First-principles data

When Mo2 S8 Sn1 [No. 164] is calculated with rev-vdW-DF2, the mean atomic volume is 25.8 Å³ per atom.
When inverse perovskite La₃InN (+3% biaxial strain in the (001) plane) is calculated with PET-OMat-S (machine-learned potential), the strain energy E_s is 19.16 meV atom⁻¹ and the average in-plane stress (tensile positive) is 3.570 GPa.
We ran DFT-PBEsol on Ru2Al3 [I4/mmm] (at 2.5 GPa) and found that its density of states N(E) averaged over approximately E_F ± 0.2 eV is 0.261 states/eV per atom.
When MAX-phase Ta₂GaC (at 8 GPa) is calculated with DFT (r2SCAN), the relative volume change is -3.452 %.